Computed values

Q: What does r2SCAN+rVV10 give for CsBr<sub>2</sub>F (Cm)?
A: The calculated smallest direct gap is 2.01 eV.